First-principles data

Within DFT (r2SCAN), an O atom (bonded to 1 In, 1 Ga and 2 Zn; 3.63 Å from the defect) at an O vacancy (charge 0; the missing O was bonded to 2 In and 1 Ga; nearest metals Ga at 1.1 Å, In at 2.0 Å, In at 3.0 Å, Zn at 3.2 Å and In at 3.6 Å) in amorphous InGaZnO4 (cooled at 270 K/ps) (remark: such values missed their lab check; a learned potential made the glass; includes a lasting rearrangement of the glass; the sign means little, as η is near 1) is found to have a C_Q(¹⁷O) of 2.85 MHz and a η (EFG) of 0.92.
Within DD-PBE0 on HSE06 geometries, N on O's site in α-quartz SiO2 (space group P3221) (charge +1, spin 1, about C1 symmetry, nucleus: Si with 3 O at 1.58 to 1.59 Å and 1 N at 1.81 Å, 1.81 Å from the atom with the most spin) (remark: HSE06, which gave the structure, may spread the hole too far; the isotropic part lacks core polarization) is found to have a ²⁹Si isotropic hyperfine coupling constant of 23.0 MHz and an anisotropic part b of the silicon-29 hyperfine interaction (where A∥ = a + 2b) of -0.39 MHz.
Within DD-r²SCAN, Fe on the Al site in AlN (aluminium nitride) (lowest-energy structure taken separately for each charge) (remark: not checked against measurements) is found to have a relaxation volume of the defect with charge +1, electron chemical potential at the VBM of 1.7 Å3, a relaxation volume in charge state +1 with the Fermi level at the conduction band minimum of 8.8 Å3, a dΔE_f/dε for (001) in-plane biaxial strain (positive in tension), q = +1, εF = 0 at the VBM of -10 meV/% and a ∂E_form/∂ε for [100] uniaxial loading with free lateral relaxation, tensile strain positive, charge +1, Fermi energy at the VBM of -4 meV/%.
inward N diffusion at Mo(110) (3 N adatoms per cell (5.3 per nm²), the least tightly bound one going from its lowest-energy adsorbed state to its lowest-energy absorbed state up to 2.15 Å deep, the rest staying on the surface) was studied in r²SCAN+rVV10 + harmonic transition-state theory on rescaled rev-vdW-DF2 geometries and vibrations (remark: not checked against measurements), where its lg(k/s⁻¹) at 200 °C equals -11.6, its lg(k/s⁻¹) at 300 °C equals -7.3 and its lg(k/s⁻¹) at 400 °C equals -4.3.
the reaction BH2F* → BH2* + F* on Ru(0001) was studied in rev-vdW-DF2 (remark: not checked against measurements; a bond is so stretched that an adsorbate may be little more than its pieces), where its ΔE of reaction with adsorbates at infinite separation equals 0.94 eV.
Within r²SCAN+rVV10, initially bare a-Al2O3 with 14.4 HF adsorbed per nm² (surface unit cell of 1.11 nm²) (remark: a rebuilt layer, which a real surface needn't reach; one patch of a glass that a learned potential made; the slab may be too thin) is found to have a mean Bader charge of added F bonded to 1 Al of -0.87 e and a r(F-Al), average bond length for added F atoms bonded to 1 Al of 1.687 Å.
The defect pair of interstitial oxygen and off-center fluorine substituting for aluminum in Al (aluminium) (space group Fm-3m) (pair at 2.67 Å in a cell of 108 lattice sites, no bridging host atoms, 3 Al in the first shell of F, 3 in that of O) was studied in PBEsol on rescaled r²SCAN geometries (remark: not checked against measurements; takes r2SCAN's k-mesh correction, which is too large for this functional; may include binding to the vacancy beside F; the interaction reaches far, so further shells and periodic images may matter), where its binding energy Eb (positive values indicate an attractive interaction) equals 0.220 eV.
The reaction N-H* + TiBr4 → N-TiBr3* + HBr on amorphous Si3N4 surface with 4.3 NH2 nm⁻² and 4.3 NH nm⁻² (1.16 nm² surface unit cell) was studied in optB88-vdW//r²SCAN+rVV10 (remark: not checked against measurements; its edge-sharing tetrahedra may be unusually reactive; one patch of a glass that a learned potential made; the slab has a lower form), where its reaction energy between isolated reactants and isolated products equals -0.40 eV.
Within rev-vdW-DF2//r²SCAN+rVV10, the reaction H2(g) + Cl* → H* + HCl(g) (exchange with a surface group; the two bonds swap partners) at a surface Si atom on Cl-terminated Si(001)-(2×1) under −1.5% in-plane strain (surface cell area 2.29 nm²) (remark: not checked against measurements) is found to have a transition-state energy relative to the adsorbed state of 2.00 eV, an ETS − E(separated reactants) of 1.97 eV and an activation energy of the reverse reaction starting from the adsorbed products of 1.35 eV.
CH2OH* → CHOH* + H* on Co(0001) was studied in r²SCAN+rVV10//rev-vdW-DF2 (remark: not checked against measurements), where its ΔE of reaction with adsorbates at infinite separation equals -0.02 eV.
polar orthorhombic (Pca21) ZrO2 ((111) film at +3% biaxial strain, uniform polarization reversal with the polar and spacer layers swapping roles) was studied in HSE06 on r²SCAN+rVV10 geometries (remark: another path to the same state is lower), where its computed band-gap energy (at the transition state) equals 6.07 eV.
Within HISS, dangling bond on a silicon atom with two nitrogen and one oxygen nearest neighbors, in the vicinity of the Si2N2O/Si(001) interface (3.4 Å into the amorphous Si2N2O from interface 2, total charge 0, reaction: Si-H + H′2 → Si-H′ + HH′) (remark: one path at one site in one model; not checked against measurements) is found to have an IS energy vs. isolated neutral passivated site + H2(g) of 0.30 eV, a relative energy of the transition structure (zero: neutral passivated defect alone + gaseous H2) of 2.92 eV and a product-state energy referenced to the isolated neutral passivated defect and gaseous H2 of 0.30 eV.
Within r²SCAN-D4//ωB97X-D3(BJ), the gas-phase ligand exchange Si(CH3)3(N(CH3)2) + AlCl3 → SiCl(CH3)3 + Al(N(CH3)2)Cl2 (remark: not checked against measurements) is found to have a ΔH_rxn at 298 K of -6.8 kJ mol⁻¹.
Within BEEF-vdW on rescaled rev-vdW-DF2 geometries, Sb-doped Ir(111) (one substitutional dopant, site 2.2 Å below the surface) (remark: the same calculation in rev-vdW-DF2 missed its lab check on pure metals) is found to have a Sb-on-Ir defect formation energy E_f (chemical potentials: gas-phase SbH3 − 3/2 H2 for Sb, elemental solid for Ir) of -0.39 eV and a ΔE_seg (this site minus the equivalent site at 4.4 Å depth) of -0.24 eV.
The reaction MoCl5 → MoCl4* + Cl* at a full inhibitor layer of butanethiol (bound by BuSH + OH* → C4H9S* + H2O; 3.3 per nm²) on a-HfO2 slab with 6.7 surface OH per nm² (1.19 nm² surface unit cell) was studied in optB88-vdW//r²SCAN+rVV10 (remark: not checked against measurements; from a constrained structure, not a true saddle; one patch of a glass that a learned potential made), where its energy of the transition state with respect to the separated reactants equals -0.42 eV, its ΔE‡ (from the adsorbed state) equals 1.24 eV and its shift of the transition-state energy by the inhibitor, inhibited less uninhibited surface, each at its best site equals 1.94 eV.
normal Zn-O bond near the interface of a-Al2O3 on a-InGa3Zn2O8 (0.5 Å into the amorphous InGa3Zn2O8 from interface 2, total charge 0, reaction: among the atoms of Zn-O + H2O, a step that breaks O-Al, Al-O and O-H and forms In-O, O-Al and O-H) was studied in r²SCAN+rVV10 (remark: one path at one site in one model; a more direct path may be much lower; not checked against measurements), where its activation energy of the forward reaction equals 0.54 eV and its reverse barrier equals 0.31 eV.
Within scalar-relativistic r²SCAN, the isolated neutral K–Lu diatomic system (collision treated classically, repulsive wall only, lowest state found, as a function of relative translational energy) (remark: not checked against measurements) is found to have a diffusion cross section at 100 eV of 4.30 Å², a diffusion cross section at 300 eV of 2.59 Å², a diffusion cross section at 1000 eV of 1.39 Å² and a diffusion cross section at 3000 eV of 0.723 Å².
Within ωB97X-D3(BJ), gaseous Ru(cod)(CO)⁻ (doublet, anion of: carbonyl(1,5-cyclooctadiene)ruthenium) is found to have a charge on the Ru atom from Hirshfeld population analysis (HPA) of 0.21 e, a Hirshfeld charge on the 1,5-cyclooctadiene ligand of -0.83 e, a charge on the carbonyl ligand from Hirshfeld population analysis of -0.39 e, an unpaired spin population on ruthenium from Hirshfeld analysis of 0.69, a Hirshfeld spin population on the 1,5-cyclooctadiene ligand of 0.14 and a Hirshfeld spin population on the carbonyl ligand of 0.17.
The reaction H2(g) + Br* → H* + HBr(g) (exchange with a surface group; the two bonds swap partners) at a surface Ge atom on Ge(001) surface with a 2×1 surface unit cell and Br termination (surface cell area 2.56 nm²) was studied in ωB97M-V//r²SCAN+rVV10 (remark: not checked against measurements), where its transition-state energy relative to the adsorbed state equals 1.91 eV, its ETS − E(separated reactants) equals 1.86 eV and its activation energy of the reverse reaction starting from the adsorbed products equals 1.40 eV.
The reaction Mo(CO)6 → Mo(CO)5* + CO on wurtzite CoO(0001) with 5.7 bridging OH per nm² (a model of cobalt's native oxide) (1.40 nm² cell, gas at 10 Pa) was studied in transition-state theory on r²SCAN+rVV10 (remark: this method missed its lab check on sticking probabilities), where its log10 of the site-normalised net rate (s⁻¹) at 150 °C, parallel reactions not considered equals -4.2, its log10 of the site-normalised net rate (s⁻¹) at 250 °C, parallel reactions not considered equals -3.6, its log10 of the site-normalised net rate (s⁻¹) at 350 °C, parallel reactions not considered equals -3.2 and its log10 of the site-normalised net rate (s⁻¹) at 450 °C, parallel reactions not considered equals -2.8.
the third transition state in the aqueous cleavage of the B-O bond of BF2-OSi(OH)3 (a cluster model of borosilicate glass) by water (3 further explicit waters, in pure water, associative path; at this point: B-O breaks) was studied in B3LYP-D4/C-PCM, where its internuclear distance of the scissile B–O bond to the leaving group equals 2.191 Å and its imag. freq. (abs. value) equals 93 1/cm.
The reaction O-H* + Ru(cymene)(chd) → O-Ru(cymene)(chd·H)* (Ru(cymene)(chd) = (1,3-cyclohexadiene)(p-cymene)ruthenium) on Cu2O(100) with 5.6 bridging OH/nm² (model of native copper oxide) (1.43 nm² surface unit cell, gas-phase pressure of 10 Pa) was studied in transition-state theory on HSE06-D3(BJ)//r²SCAN+rVV10 (remark: r2SCAN+rVV10 missed its lab check on sticking probabilities; a lower path may exist; crowded by its periodic images; the product can fall back, so it assumes a further step that takes 1 s), where its log10 of the site-normalised net rate (s⁻¹) at 150 °C, parallel reactions not considered equals -15.0, its log10 of the site-normalised net rate (s⁻¹) at 250 °C, parallel reactions not considered equals -13.8, its log10 of the site-normalised net rate (s⁻¹) at 350 °C, parallel reactions not considered equals -14.2 and its log10 of the site-normalised net rate (s⁻¹) at 450 °C, parallel reactions not considered equals -14.5.
The mean line of the regular Si atoms inside the amorphous SiO2 in a stack of SiO2 on Si(001) (model 2) was studied in PBEsol ΔSCF on HSE06 geometries (remark: one small model of the interface; the frozen core made Si's shifts 12% too large in test molecules; includes this model's interface dipole), where its Si 2p binding energy shift relative to the average inside the Si layer equals 3.80 eV.
Si on the W site in WN (tungsten mononitride) (space group Pm-3m) (chemical potentials bounded by the elemental phases or spontaneous vacancy formation, competing compounds not considered) was studied in RPBE on r²SCAN geometries (remark: not checked against measurements), where its Si impurity formation energy in the W-rich limit, referenced to bulk Si equals 2.40 eV and its Si impurity formation energy in the N-rich limit, referenced to bulk Si equals 1.93 eV.